* monoclinic ZrO2 [P21/c], Nb on Zr's site next to Sc on Zr's site, charge 0, atom: Sc with 7 O at 2.06 to 2.28 Å, part of the defect: HSE06 ΔSCF on r2SCAN geometries (remark: such values missed their lab check, which had only other elements) Sc 2p XPS chemical shift vs. Sc on the Zr site (q = -1) 0.31 eV
* ordered Hf0.5Zr0.5O2 [Pc], Sc-on-Hf substitution complexed with a Ta-on-Hf substitution (ScHf–TaHf), polar orthorhombic phase, Hf and Zr in alternate (001) planes, charge 0, atom: Sc with 7 O at 2.06 to 2.42 Å, part of the defect: PBEsol ΔSCF on r2SCAN geometries (remark: such values missed their lab check, which had only other elements) Sc 2p XPS chemical shift vs. Sc on the Hf site (q = -1) 0.15 eV
* 4H-SiC [P63mc], Sc-on-Si substitution complexed with a C interstitial (Sc_Si–C_i), 4H polytype, charge -1, on the Si site with 4 C at 1.88 to 1.89 Å and the C site with 4 Si at 1.89 Å, atom: Sc with 6 C at 2.10 to 2.72 Å, part of the defect: HSE06 ΔSCF on r2SCAN geometries (remark: such values missed their lab check, which had only other elements) Sc 2p XPS chemical shift vs. Sc on the Si site (q = -1) -1.02 eV